Calculated properties

When Ti2VC3 (I4/mmm) is calculated with r²SCAN, the a-axis length is 3.020 Å and the c is 12.76 Å.
When a cesium dopant on a sodium site (site 2 of 2) in Na2SrSnI6 (R3) (1 in 6) is calculated with r²SCAN, the ⟨d⟩ from the doped site to its 6 NNs is 3.854 Å and the volumetric strain based on volume per atom is 3.981 %.
We ran r²SCAN+D3(BJ)-ATM on the (110) surface of magnesium dioxide (MgO2) (Pa-3) (5.1 Å film) and found that its electron affinity is 2.37 eV.
We ran r²SCAN+D3(BJ) on a bromine dopant on a selenium site in skippenite (Bi2Se2Te) (R-3m) (1 in 14) (remark: doubtful) and found that its substitution energy E_sub is -0.08 eV.
We ran HSE on a zirconium dopant on a niobium site (6-fold site) in Nb3Si2 (P4/mbm) (1 in 18) and found that its density of states N(E) averaged over approximately E_F ± 0.4 eV is 0.428 states/eV per atom.
When Pt4NiCo5 (Cmmm) is calculated with HSE, the density of states N(E) averaged over approximately E_F ± 0.4 eV is 0.281 states/eV per atom, the spin polarisation in the vicinity of the Fermi level is -31.43 % and the maximum spin magnetic moment on a single atom is 2.434 Bohr magnetons.
We ran HSE on the (010) surface of Ca3Cu2O5 (Immm) (5.7 Å film) and found that its theoretical direct gap E_g,dir is 1.137 eV.
We ran r²SCAN on Mo4WAl (C2/m) and found that its a-axis length is 9.893 Å, its lattice constant b is 3.146 Å, its c is 6.315 Å, its ρ_calc is 10.61 g/cm3, its mean nearest-neighbour (NN) spacing is 2.689 Å and its lattice angle β of the conventional cell is 108.8 degrees.